DFT results

amorphous HfO2 with 6.7 OH/nm², reaction Hf(NMe2)4 → HfC8H24N4(H)* (in which the surface's O-H bond parts, with what it took from the surface in brackets; Hf(NMe2)4 = tetrakis(dimethylamido)hafnium) at a full inhibitor layer of benzenethiol (bound by PhSH + OH* → C6H5S* + H2O; 4.2 per nm²), in-plane cell area 1.19 nm² | r2SCAN+rVV10 (remark: an unconfirmed saddle; one patch of a glass that a learned potential made; other bonds change too) | d(N–H) of the reacting pair at the TS 1.42 Å | d(O–H) of the reacting pair at the TS 1.16 Å